First-principles data

PET-OMat-S (machine-learned potential) predicts that Mn3Co4Sn2 (P-3m1) has a polycrystalline shear modulus in the Voigt-Reuss-Hill approximation of 64.23 GPa, an E_VRH of 167.6 GPa, a second-order elastic constant C11 of 257.1 GPa, a second-order elastic constant C12 of 96.84 GPa, a second-order elastic constant C13 of 76.79 GPa and a second-order elastic constant C33 of 270.8 GPa. MACE-MPA-0 (machine-learned potential) gives Co2Rh3 (R-3m, rhombohedral) a polycrystalline shear modulus in the Voigt-Reuss-Hill approximation of 124.2 GPa, an E_VRH of 318.6 GPa, a second-order elastic constant C11 of 447.6 GPa, a second-order elastic constant C12 of 167.4 GPa, a second-order elastic constant C13 of 133.7 GPa and a second-order elastic constant C33 of 434.7 GPa. PET-OMAD-S (machine-learned potential) gives In2Cu3 (Cmce, orthorhombic) a polycrystalline shear modulus in the Voigt-Reuss-Hill approximation of 29.40 GPa, an E_VRH of 79.69 GPa, an energy relative to the P-3m1 phase of 1.86 meV atom⁻¹, a Poisson's ratio (Voigt–Reuss–Hill average) of 0.355, an aggregate compressional wave velocity VP of 3.862 km s⁻¹ and a speed of sound (shear waves, polycrystal) of 1.831 km s⁻¹. PBEsol gives ordered Ge0.5Sn0.5Te (P4/mmm, tetragonal) a polycrystalline shear modulus in the Voigt-Reuss-Hill approximation of 36.06 GPa, an E_VRH of 87.56 GPa, a second-order elastic constant C11 of 96.82 GPa, a second-order elastic constant C12 of 55.18 GPa, a second-order elastic constant C13 of 0.71 GPa and a second-order elastic constant C33 of 152.6 GPa. MACE-MPA-0 (machine-learned potential) gives Ni2CuSn4 (R-3m) a polycrystalline shear modulus in the Voigt-Reuss-Hill approximation of 35.63 GPa, an E_VRH of 93.26 GPa, a second-order elastic constant C11 of 124.4 GPa, a second-order elastic constant C12 of 59.62 GPa, a second-order elastic constant C13 of 57.49 GPa and a second-order elastic constant C33 of 133.5 GPa. PET-OMat-S (machine-learned potential) gives Al3Au5 (Cmmm, orthorhombic) (remark: doubtful: it relaxed to a cell whose proportions differ from the given one's by over 8%) a polycrystalline shear modulus in the Voigt-Reuss-Hill approximation of 8.01 GPa, an E_VRH of 23.49 GPa, a Poisson's ratio (Voigt–Reuss–Hill average) of 0.467, an aggregate compressional wave velocity VP of 3.132 km s⁻¹, a speed of sound (shear waves, polycrystal) of 0.782 km s⁻¹ and a Debye temperature ΘD from the average sound velocity of 103.6 K. BEEF-vdW predicts that ordered Cd0.6Hg0.4Te (Imm2, orthorhombic) has a polycrystalline shear modulus in the Voigt-Reuss-Hill approximation of 11.70 GPa, an E_VRH of 31.19 GPa, a Poisson's ratio (Voigt–Reuss–Hill average) of 0.333, an aggregate compressional wave velocity VP of 2.774 km s⁻¹, a speed of sound (shear waves, polycrystal) of 1.389 km s⁻¹ and a Debye temperature ΘD from the average sound velocity of 138.4 K. SevenNet-l3i5 (machine-learned potential) predicts that Ti4MnMoNi2 (P4/mmm) has a polycrystalline shear modulus in the Voigt-Reuss-Hill approximation of 43.24 GPa, an E_VRH of 120.1 GPa, a second-order elastic constant C11 of 240.0 GPa, a second-order elastic constant C12 of 156.7 GPa, a second-order elastic constant C13 of 147.5 GPa and a second-order elastic constant C33 of 229.7 GPa. MACE-MPA-0+D3(BJ) (machine-learned potential) predicts that MgIn2SeSTe2 (Pc) has a polycrystalline shear modulus in the Voigt-Reuss-Hill approximation of 13.80 GPa, an E_VRH of 36.15 GPa, a highest zone-center phonon frequency of the computed cell of 304.0 1/cm, an energy difference ΔE with respect to the P1 arrangement having 67% dissimilar-atom pairs of 7.303 meV atom⁻¹, a Poisson's ratio (Voigt–Reuss–Hill average) of 0.310 and an aggregate compressional wave velocity VP of 3.233 km s⁻¹. MACE-MPA-0 (machine-learned potential) predicts that Cu5MgBaP2 (P4/mmm, tetragonal) has a polycrystalline shear modulus in the Voigt-Reuss-Hill approximation of 29.16 GPa, an E_VRH of 76.51 GPa, a second-order elastic constant C11 of 128.4 GPa, a second-order elastic constant C12 of 18.63 GPa, a second-order elastic constant C13 of 58.70 GPa and a second-order elastic constant C33 of 82.17 GPa. MACE-MPA-0 (machine-learned potential) predicts that ZnNaKO2 (C2/m, monoclinic) has a polycrystalline shear modulus in the Voigt-Reuss-Hill approximation of 26.39 GPa, an E_VRH of 66.11 GPa, a Poisson's ratio (Voigt–Reuss–Hill average) of 0.253, an aggregate compressional wave velocity VP of 4.875 km s⁻¹, a speed of sound (shear waves, polycrystal) of 2.804 km s⁻¹ and a Debye temperature ΘD from the average sound velocity of 369.6 K. MACE-MPA-0 (machine-learned potential) gives GaRe5 (Cmmm, orthorhombic) a polycrystalline shear modulus in the Voigt-Reuss-Hill approximation of 37.94 GPa, an E_VRH of 108.6 GPa, a Poisson's ratio (Voigt–Reuss–Hill average) of 0.431, an aggregate compressional wave velocity VP of 4.131 km s⁻¹, a speed of sound (shear waves, polycrystal) of 1.436 km s⁻¹ and a Debye temperature ΘD from the average sound velocity of 196.8 K.